B3NPAs in P3m1
functional: PBE
bulk modulus: 169 GPa